First-principles data

At the HSE06 on r²SCAN geometries level, an O atom (bonded to 2 In, 1 Ga and 1 Zn at 1.89 to 2.19 Å) in a-InGaZnO4 (low density, 4.75 g/cc) (defect-free, melt-quenched sample 3) (remark: such values missed their lab check; a learned potential made the glass) shows a quadrupole coupling C_Q of ¹⁷O of -3.09 MHz.